DFT results

According to DFT-r2SCAN, a Ga atom (bonded to 4 O at 1.81 to 1.88 Å) (the 2nd highest in coupling of 4 such) in low-density non-crystalline InGaZnO₄ (mass density 5.24 g/cm³) (defect-free, quenched sample 3) (remark: such values missed their lab check; a learned potential made the glass) has a quadrupole coupling C_Q of ⁷¹Ga of -8.9 MHz and a field-gradient asymmetry η of 0.65. According to HSE06 on r2SCAN geometries, a Ga atom (bonded to 5 O; 3.97 Å from the defect) at interstitial H (charge +1; as a hydroxyl; nearest metals Zn at 2.4 Å, Ga at 2.6 Å, Ga at 2.6 Å, Zn at 2.8 Å and Zn at 2.8 Å) in amorphous Ga-Zn-O with Ga:Zn = 5:1 (remark: such values missed their lab check; a learned potential made the glass) has a quadrupole coupling C_Q of ⁷¹Ga of 24.0 MHz. At the DFT-r2SCAN level, a Ga atom (bonded to 5 O; to 4 O without the defect; 1.83 Å from the defect) at an O vacancy (charge +2; the missing O was bonded to 3 Ga; nearest metals Ga at 1.8 Å, Ga at 2.2 Å, Ga at 2.4 Å, Ga at 2.4 Å and Ga at 3.2 Å) in amorphous form of Ga₂O₃ (remark: such values missed their lab check; a learned potential made the glass; includes a lasting rearrangement of the glass) shows a quadrupole coupling C_Q of ⁷¹Ga of -6.1 MHz and a field-gradient asymmetry η of 0.61. At the DFT-r2SCAN level, a Ga atom (bonded to 5 O; to 4 O without the defect; 3.70 Å from the defect) at an O vacancy holding one H (charge +1; as H on metal; the missing O was bonded to 3 Ga; nearest metals Ga at 1.8 Å, Ga at 2.0 Å, Ga at 2.3 Å, Ga at 3.3 Å and Zn at 3.4 Å) in amorphous Ga-Zn oxide (Ga:Zn = 2:1) (remark: such values missed their lab check; a learned potential made the glass) shows a quadrupole coupling C_Q of ⁷¹Ga of -15.9 MHz and a field-gradient asymmetry η of 0.58. According to LAK on r2SCAN geometries, a Ga atom (bonded to 4 O; 3.64 Å from the defect) at an O vacancy holding one H (charge -1; as H on metal; the missing O was bonded to 1 Ga and 3 Zn; nearest metals Ga at 1.7 Å, Zn at 2.0 Å, Zn at 2.7 Å, Zn at 3.1 Å and Zn at 3.2 Å) in non-crystalline In–Ga–Zn oxide with [In]:[Ga]:[Zn] = 1:3:6 (remark: such values missed their lab check; a learned potential made the glass; it may ionize in a larger cell; metals trap two of the electrons, and in HSE06 such forms are almost never as stable as charge +1) has a quadrupole coupling C_Q of ⁷¹Ga of -13.4 MHz. According to LAK on r2SCAN geometries, a Ga atom (bonded to 4 O; 3.97 Å from the defect) at an O vacancy (charge +2; the missing O was bonded to 1 In and 3 Ga; nearest metals In at 2.0 Å, Ga at 2.2 Å, Ga at 2.4 Å, Ga at 2.8 Å and Ga at 3.3 Å) in amorphous In-Ga-O with In:Ga = 1:5 (remark: such values missed their lab check; a learned potential made the glass; includes a lasting rearrangement of the glass) has a quadrupole coupling C_Q of ⁷¹Ga of 26.0 MHz. At the LAK on r2SCAN geometries level, a Ga atom (bonded to 4 O; 2.83 Å from the defect) at interstitial H (charge -1; as H on metal; nearest metals Zn at 1.6 Å, Zn at 1.8 Å, Ga at 2.8 Å, Ga at 2.9 Å and Ga at 3.1 Å) in amorphous Ga-Zn-O with Ga:Zn = 1:2 (remark: such values missed their lab check; a learned potential made the glass; usually not the lowest form at this charge) shows a quadrupole coupling C_Q of ⁷¹Ga of 27.4 MHz. At the r2SCAN with semicore states level, a Ga atom (bonded to 4 O at 1.85 to 1.87 Å) in non-crystalline In–Ga–Zn oxide with [In]:[Ga]:[Zn] = 1:3:2 (defect-free, quenched sample 1) (remark: such values missed their lab check; a learned potential made the glass) shows a quadrupole coupling C_Q of ⁷¹Ga of 24.3 MHz.